First-principles data

r2SCAN run on Cs₂LiAgThO₄ (Cm) (remark: doubtful) finished: hole effective mass (harmonic mean over directions) = 2.437 m_e
HSE06 run on Pt2Si2SO5 (Cm) (remark: doubtful) finished: hole effective mass (harmonic mean over directions) = 0.682 m_e
r2SCAN+SOC run on Sc3AsS2Se4 (Cm) finished: hole effective mass (harmonic mean over directions) = 0.763 m_e
PBEsol run on MgGeN₂ (P3m1) (remark: doubtful: the gap is so narrow that the bands may be inverted) finished: hole effective mass (harmonic mean over directions) = 0.343 m_e
LMBJ run on CdZn₂In₂O₆ (R3m) finished: hole effective mass (harmonic mean over directions) = 1.929 m_e
r2SCAN run on Cs₄SnPb₃Sb₄ (P3m1) finished: hole effective mass (harmonic mean over directions) = 0.285 m_e, highest Γ-point phonon frequency of the simulation cell = 150.5 cm^-1, ΔH_mix relative to CsSnSb (P3m1) and CsPbSb (P3m1) = 0.653 meV per atom
PBEsol run on Cs2SrSe2O8 (R-3m) (remark: doubtful) finished: hole effective mass (harmonic mean over directions) = 8.534 m_e
rev-vdW-DF2 run on PtSe₂Br₆ (P-1) (remark: doubtful) finished: hole effective mass (harmonic mean over directions) = 0.713 m_e
PBEsol+D3(BJ) run on AgAuAl₂O₄ (P-6m2) finished: hole effective mass (harmonic mean over directions) = 0.462 m_e
optB88-vdW run on BiSbTe₂Cl₂ (Pm) finished: hole effective mass (harmonic mean over directions) = 0.652 m_e, G_H = 14.17 GPa, isotropic Young's modulus in the Voigt–Reuss–Hill (VRH) scheme = 35.89 GPa, Poisson's ratio ν_H in the Hill approximation = 0.267
PBEsol run on Pb₃CdSe₂Te₂ (R3m) finished: hole effective mass (harmonic mean over directions) = 0.267 m_e, G_H = 20.68 GPa, isotropic Young's modulus in the Voigt–Reuss–Hill (VRH) scheme = 54.78 GPa, elastic stiffness coefficient c11 = 77.26 GPa, elastic stiffness coefficient c12 = 38.62 GPa
r2SCAN run on CdZn₃Hg₂S₅Se (Cm) finished: hole effective mass (harmonic mean over directions) = 0.301 m_e
SCAN+rVV10 run on RbNa₂TaSe₄ (I-42m) finished: hole effective mass (harmonic mean over directions) = 1.061 m_e
HSE06 run on SnPb₄SeTe₄ (C2/m) (remark: doubtful) finished: hole effective mass (harmonic mean over directions) = 0.120 m_e
optB86b-vdW run on ZnIn4P4S (R3m) finished: hole effective mass (harmonic mean over directions) = 0.151 m_e
r2SCAN run on Na₄Be₄AsP₃ (I4mm) finished: hole effective mass (harmonic mean over directions) = 0.367 m_e, highest Γ-point phonon frequency of the simulation cell = 588.1 cm^-1, ΔH_mix relative to NaBeP (P4/nmm) and NaBeAs (P4/nmm) = 1.765 meV per atom